{"compound": "hafnium silicate", "space_group": "I41/amd", "system": "O vacancy next to an interstitial H atom, C1-symmetric defect with net charge -1", "method": "PBEsol at r2SCAN's lattice", "bond length H-Hf (the shortest at the defect) [Å]": 1.955}
{"compound": "alpha-aluminum oxide", "system": "Hf substitutional on Al next to an interstitial H atom, C3-symmetric defect with net charge 0", "method": "HSE06 at r2SCAN's lattice", "bond length H-Hf (at the defect) [Å]": 1.723}